Simulation summary

crystal & symmetry & case & functional & remark & result & measured \\
\hline
Ga2AlBN4 & Pm & - & vdW-DF & - & hole mass (harmonic mean over directions) 0.632 m_e & - \\
Na$_2$CO$_3$ & C2/m, No. 12 & +2% uniaxial strain along [001] & DFT (PBEsol) & doubtful & hole mass (harmonic mean over directions) 2.865 m_e & - \\
Sr$_3$Si$_2$Sb$_4$ & C2/c, No. 15 & - & PBEsol+D3 & - & hole mass (harmonic mean over directions) 0.285 m_e & - \\
4H-CdTe & - & - & DFT (PBEsol) & - & hole mass (harmonic mean over directions) 0.154 m_e & CdTe (zincblende, F-43m): hole mass 0.75 m_e (300 K) \\
TeMoN3F3 & Cm & - & MS2 & doubtful & hole mass (harmonic mean over directions) 0.369 m_e & - \\
B$_2$NP & P3m1, No. 156 & - & DFT (PBE) & - & hole mass (harmonic mean over directions) 0.325 m_e; shear modulus (Hill average) 185.3 GPa; Young's modulus (Hill average) 431.4 GPa; elastic constant C11 444.1 GPa; elastic constant C12 94.30 GPa & - \\
InAl$_4$GaN$_6$ & P3m1, No. 156 & +3% biaxial strain in the (10-10) plane & DFT (PBE) & - & hole mass (harmonic mean over directions) 0.702 m_e & - \\
MoS$_2$ & - & isolated sheet, +1.2% biaxial strain in its plane & DFT (PBEsol) & - & hole mass (harmonic mean over directions) 2.910 m_e; energy relative to the unstrained cell 3.943 meV/atom; mean in-plane stress, positive in tension 1.988 N/m & - \\
ordered Sn$_{0.5}$Ge$_{0.5}$Si$_2$N$_4$ & Pm, No. 6 & +2.4% uniaxial strain along [100] & PBE+D3 & - & hole mass (harmonic mean over directions) 1.284 m_e & - \\
ordered Na$_{0.5}$Li$_{0.5}$Te$_{0.25}$Se$_{0.75}$ & P3m1, No. 156 & - & r2SCAN+D4 & - & hole mass (harmonic mean over directions) 0.985 m_e & - \\
AgAlSeS & I212121 & - & DFT (PBEsol) & doubtful & hole mass (harmonic mean over directions) 1.083 m_e & - \\
ordered AlTe$_{0.25}$Se$_{0.25}$S$_{0.5}$ & P3m1, No. 156 & +2% uniaxial strain along [11-20] & PBE+D3(BJ) & doubtful: the gap is so narrow that the bands may be inverted & hole mass (harmonic mean over directions) 0.304 m_e & - \\
ordered Hf$_{0.5}$Zr$_{0.5}$GeO$_4$ & I$\bar{4}$, No. 82 & -1% uniaxial strain along [110] & DFT (PBE) & doubtful & hole mass (harmonic mean over directions) 1.473 m_e & - \\
Sc$_3$BN$_4$ & P2$_1$/m, No. 11 & - & DFT (PBEsol) & - & hole mass (harmonic mean over directions) 0.756 m_e & - \\
ZnSn4S5 & I4/mmm & - & DFT (PBE) & doubtful: the gap is so narrow that the bands may be inverted & hole mass (harmonic mean over directions) 0.236 m_e & - \\
ordered TiPtGe$_{0.5}$Si$_{0.5}$ & R3m, No. 160 & +1.6% biaxial strain in the (0001) plane, other dimensions held & DFT (PBE) & - & hole mass (harmonic mean over directions) 0.691 m_e; energy relative to the unstrained cell 9.065 meV/atom; mean in-plane stress, positive in tension 5.500 GPa & - \\